N_O in low-density a-InGaZnO4 (5.53 g/cm³), on the oxygen site formerly bound to zinc at 1.82 Å, gallium at 1.90 Å and indium at 2.21 and 2.49 Å
functional: HSE06 (relaxed in HSE06)
remark: a learned potential made the glass; not checked against measurements, and a related check on crystals missed; one site in one model
effective U parameter (correlation energy): 0.56 eV

Si3N4 (trisilicon tetranitride), knocked-on nitrogen atom, beta-Si3N4, struck atom on no threefold rotation axis, 3 bonds to Si, box of 182 atoms at 0 K, initial kinetic energy 27.1 eV directed along [-0.28 -0.4 0.68 1], 27° from the vector to a bonded atom, N atom 2.8 Å ahead and 0.5 Å off the recoil line, single simulation
functional: r2SCAN molecular dynamics
PKA displacement at t = 2.33 fs: 0.44 Å
PKA displacement at t = 3.51 fs: 0.63 Å
PKA displacement at t = 5.44 fs: 0.87 Å
PKA displacement at t = 7.92 fs: 1.08 Å
PKA displacement at t = 11.44 fs: 1.40 Å
PKA displacement at t = 17.18 fs: 1.91 Å

aqueous conversion of [CrF3(H2O)]⁻ (square planar, quintet) to [CrF3(H2O)2]⁻ (square pyramidal, quintet), balancing H2O in the liquid state
functional: PBE0-D3(BJ)/SMD//B3LYP-D4 with no outer waters
remark: not checked against measurements
standard Gibbs free energy change at 25 °C: 9.2 kJ mol⁻¹

fluorinated β-Ga2O3(010), with 11.6 F per nm², reaction Ga* + F* + H(Me2amd)(g) → Ga(Me2amd)* + HF(g) (Me2amd = N,N'-dimethylacetamidinate) at a top Ga atom (originally bonded to 3 F and 2 O), 1.37 nm² cell
functional: r2SCAN+rVV10
remark: not checked against measurements; the surface is metastable, as it has a lower form
ΔE of ligand uptake: -1.38 eV

bare Rh(111), ordered monolayer of the thiol C8H18S (R-SH → RS* + ½ H2, R = octyl), 4.6 molecules per nm², 2 per cell
functional: BEEF-vdW on rev-vdW-DF2 geometries
remark: this kind of calculation missed its lab check; such changes were mostly too negative
Φ_coated − Φ_uncoated: -1.54 eV

bcc molybdenum (110) junction containing 12.5 nitrogen atoms per square nanometre at the interface, from bottom to top, no twist between close-packed directions
functional: r2SCAN meta-GGA
remark: this method missed its lab check; an idealized interface
W_sep (weakest cleavage plane): 3.22 J/m²

amorphous oxide with a metal composition of In:Ga:Zn = 2:1:1, O atom (bonded to 2 Ga and 2 Zn; 3.52 Å from the defect) at interstitial H (charge +1; as a hydroxyl; nearest metals Ga at 2.3 Å, In at 2.4 Å, Ga at 2.5 Å, Ga at 2.8 Å and In at 3.0 Å)
functional: r2SCAN meta-GGA
remark: not checked against measurements; a learned potential made the glass; without the cell's charged background, about 0.2 eV higher per unit of positive charge; with the core hole its sign may differ
initial-state chemical shift of the O 1s binding energy from its mean in the defect-free film: 0.35 eV
O 1s BE shift (initial state only, same atom, defective minus pristine): -0.07 eV

diamond-structure Si (Fd-3m) in which Ge replaces 1.56% of the atoms (N_Ge = 7.7×10²⁰ cm⁻³), neutral dopants on a regular lattice, r2SCAN cell of the dopant-free crystal, SOC off
functional: LAK on r2SCAN geometries
remark: not checked against measurements
calculated host Eg without dopants: 1.137 eV
calculated HOMO–LUMO gap of the doped supercell over the sampled k-points: 1.130 eV

Si (elemental silicon), interstitial zinc atom, net magnetization 1 μB (q = +1), 0 μB (q = 0)
functional: HSE06 hybrid DFT
remark: such energies were too low in their lab check
classical (Franck-Condon) emission energy for radiative electron capture at charge +1: 0.41 eV
vertical photoionisation energy for electron release from charge state 0: 0.43 eV
vertical photoluminescence energy for hole capture at charge 0: 0.71 eV
vertical hole photoionization energy of the defect in charge state +1: 0.73 eV

bare (0001)-oriented α-Al2O3 substrate, ordered monolayer of the phosphonic acid C11H25O4P (R-PO(OH)2 → RPO3H* + H*, R = 11-hydroxyundecyl, H* on a surface anion), molecular coverage 3.41 nm⁻², 2 per periodic cell
functional: optB88-vdW on rev-vdW-DF2 geometries
remark: not checked against measurements; protons moved, so the layer isn't quite the equation's product; includes a rearrangement of the surface
ΔE_rxn per molecule (vs uncoated surface + gas, negative if favourable): -4.99 eV

In-Zn-O in the amorphous phase (In:Zn at. ratio 1:5), In atom (bonded to 5 O at 2.09 to 2.26 Å), quenched, defect-free, sample ID 2
functional: r2SCAN with semicore states
remark: such values missed their lab check, which had only other elements; a learned potential made the glass; the sign means little, as η is near 1
nuclear quadrupole interaction constant C_Q(¹¹⁵In): 188 MHz

second transition state in the aqueous cleavage of the Si-N bond of SiH(OH)2-NHSiH3 (a cluster model of silicon nitride) by F⁻, 3 further explicit waters, etchant at 1 mol/L, associative path; at this point: H transfer
functional: ωB97M-V/SMD//B3LYP-D4
Wiberg bond index of the Si–N bond to the leaving group: 0.48
partial charge on the central Si from IAO population analysis: 1.64 e
net atomic charge of the leaving N from IAO population analysis: -1.06 e